Calculated properties

r2SCAN+rVV10 predicts that La6Ru2PdBr3 (space group C2/m) has a number of electrons in occupied 4d states per Pd atom of 9.2, a Pd 4d-band center vs. EF (occupied states) of -3.77 eV, a number of electrons in occupied 4p states per Br atom of 5.3 and a Br 4p-band center vs. EF (occupied states) of -5.57 eV.
DFT (r2SCAN) predicts that monoclinic ordered Sr₀.₇₅Ca₀.₂₅SnO₃ (space group Pm, #6) has a nearest-neighbour bond length d(Sn–O) of 2.05 Å, a nearest-neighbour bond length d(Ca–O) of 2.39 Å and a nearest-neighbour bond length d(Sr–O) of 2.49 Å.